the third transition state in the aqueous cleavage of the Si-O bond of Si(OH)3-OC2H5 (a cluster model of deposited SiO2) by HF2⁻, 3 further explicit waters, etchant at 1 mol/L, associative path; at this point: Si-O breaks; ωB97M-V/SMD//B3LYP-D4; Si-O Wiberg bond order (bond to the leaving group): 0.21; IAO-derived charge of the silicon center: 1.94 e; IAO charge q(O) of the leaving atom: -0.59 e
the second transition state in the aqueous cleavage of the Si-O bond of Si(OH)3-OSiH3 (a cluster model of SiO2) by NH3, 3 further explicit waters, etchant at 1 mol/L, associative path; at this point: Si-O breaks; ωB97M-V/SMD//B3LYP-D4; Si-O Wiberg bond order (bond to the leaving group): 0.13; IAO-derived charge of the silicon center: 1.90 e; IAO charge q(O) of the leaving atom: -1.06 e
fourth intermediate in the aqueous cleavage of the Si-O bond of SiF3-OPO(OH)2 (a cluster model of phosphosilicate glass) by HF2⁻, 3 further explicit waters, etchant at 1 mol/L, associative path; at this point: adduct; ωB97M-V/SMD//B3LYP-D4; Si-O Wiberg bond order (bond to the leaving group): 0.63; IAO-derived charge of the silicon center: 2.06 e; IAO charge q(O) of the leaving atom: -0.98 e
transition state 1 of the Si(OSiH3)3-OSiH3 + OH⁻ reaction in water (Si–O scission, cluster model of SiO2), 3 further explicit waters, etchant at 1 mol/L, associative path; at this point: Si-O forms; ωB97M-V/SMD//B3LYP-D4; Si-O Wiberg bond order (bond to the leaving group): 0.64; IAO-derived charge of the silicon center: 1.90 e; IAO charge q(O) of the leaving atom: -1.03 e; WBI(Si–O, forming): 0.18
first transition state in the aqueous cleavage of the Si-O bond of Si(OH)3-OZr(OH)3 (a cluster model of a silicate of Zr) by water (helped by H3PO4), 3 further explicit waters, etchant at 1 mol/L, associative path; at this point: Si-O forms; ωB97M-V/SMD//B3LYP-D4; Si-O Wiberg bond order (bond to the leaving group): 0.67; IAO-derived charge of the silicon center: 1.91 e; IAO charge q(O) of the leaving atom: -0.84 e; WBI(Si–O, forming): 0.23
first transition state in the aqueous cleavage of the Si-O bond of SiF3-OSi(OH)3 (a cluster model of SiO2) by F⁻ with NH4⁺, 3 further explicit waters, etchant at 1 mol/L, its parts already together, associative path; at this point: Si-F forms; ωB97M-V/SMD//B3LYP-D4; Si-O Wiberg bond order (bond to the leaving group): 0.79; IAO-derived charge of the silicon center: 2.11 e; IAO charge q(O) of the leaving atom: -1.02 e; WBI(Si–F, forming): 0.11
second TS in the aqueous Si-O bond-breaking reaction between HF and the Si(OSiH3)(OH)2-OSiH3 cluster model of SiO2, 2 further explicit waters, etchant at 1 mol/L, associative path; at this point: H transfer; ωB97M-V/SMD//B3LYP-D4; Si-O Wiberg bond order (bond to the leaving group): 0.45; IAO-derived charge of the silicon center: 1.91 e; IAO charge q(O) of the leaving atom: -0.93 e
third TS of the aqueous Si(OH)F2-OSi(OH)3 + HF reaction (Si-O bond-breaking pathway, cluster model of SiO2), 3 further explicit waters, etchant at 1 mol/L, associative path; at this point: Si-O breaks; ωB97M-V/SMD//B3LYP-D4; Si-O Wiberg bond order (bond to the leaving group): 0.24; IAO-derived charge of the silicon center: 2.06 e; IAO charge q(O) of the leaving atom: -0.87 e
the second transition state in the aqueous cleavage of the Si-O bond of Si(OH)2F-OSi(OH)3 (a cluster model of SiO2) by HO2⁻ (keeping its O-O bond), 3 further explicit waters, etchant at 1 mol/L, associative path; at this point: Si-O breaks; ωB97M-V/SMD//B3LYP-D4; Si-O Wiberg bond order (bond to the leaving group): 0.21; IAO-derived charge of the silicon center: 1.93 e; IAO charge q(O) of the leaving atom: -1.03 e
third intermediate in the aqueous cleavage of the Si-O bond of SiF3-OSi(OH)3 (a cluster model of SiO2) by water, 3 further explicit waters, in pure water, associative path; at this point: adduct; ωB97M-V/SMD//B3LYP-D4; Si-O Wiberg bond order (bond to the leaving group): 0.36; IAO-derived charge of the silicon center: 2.03 e; IAO charge q(O) of the leaving atom: -0.87 e
second intermediate in Si–O bond cleavage of Si(OH)3-OSi(OH)3 (SiO2 cluster model) by H2SO4 in water, 3 further explicit waters, etchant at 1 mol/L, its parts already together, associative path; at this point: adduct; ωB97M-V/SMD//B3LYP-D4; Si-O Wiberg bond order (bond to the leaving group): 0.36; IAO-derived charge of the silicon center: 1.88 e; IAO charge q(O) of the leaving atom: -0.85 e
the second transition state in the aqueous cleavage of the Si-O bond of Si(OH)3-OCH3 (a cluster model of deposited SiO2) by HF2⁻, 3 further explicit waters, etchant at 1 mol/L, associative path; at this point: H transfer; ωB97M-V/SMD//B3LYP-D4; Si-O Wiberg bond order (bond to the leaving group): 0.47; IAO-derived charge of the silicon center: 1.91 e; IAO charge q(O) of the leaving atom: -0.66 e